DFT results

Formula	Space group	System	Functional	Remark	Result
PtAg8	I4/mmm	-	PET-OMAD-S (machine-learned potential)	-	lowest q = 0 optical phonon frequency ν_opt (minus sign if imaginary) 92.86 cm-1
SrAu2In	R-3m, No. 166	Zn substituting for In, 1 out of 8	HSE06	-	density of states N(E) averaged over approximately E_F ± 0.4 eV 0.387 states/eV per atom
Ru7IrSi8	Fmmm, No. 69	neutral Ir on the Si site (next to 1 Ir, 7 Ru and 6 Si), 32 atoms per supercell	PBEsol	doubtful	density of states N(E) averaged over approximately E_F ± 0.4 eV 0.405 states/eV per atom
TaWSSe3	P-3m1, No. 164	neutral vacancy on the S sublattice, 36 atoms per supercell	HSE06	-	density of states N(E) averaged over approximately E_F ± 0.4 eV 0.291 states/eV per atom
Sc2AsSe	P63/mmc, No. 194	W substituting for Sc, 1 out of 16	PBEsol	-	density of states N(E) averaged over approximately E_F ± 0.4 eV 0.391 states/eV per atom
Ti2CrIr	P4/mmm, No. 123	-	MACE-MPA-0 (machine-learned potential)	-	stiffness matrix element C44 60.99 GPa; Hill-averaged Poisson ratio 0.339; polycrystalline longitudinal sound velocity 5.566 km/s; transverse elastic wave velocity in the polycrystal 2.747 km/s; Debye temperature from elastic wave velocities 378.4 K
Hf3RhPd2Al3	-	(10-10)-cut slab, slab thickness of about 12 Å, indexed in the ordered cell, Pd atoms nearest the surface replaced with Pt	LDA	-	density of states N(E) averaged over approximately E_F ± 0.2 eV 0.733 states/eV per atom
Mg3Y3Au2Ga	P-62m, No. 189	neutral Ga self-interstitial, 27 atoms per supercell	HSE06	-	density of states N(E) averaged over approximately E_F ± 0.4 eV 0.450 states/eV per atom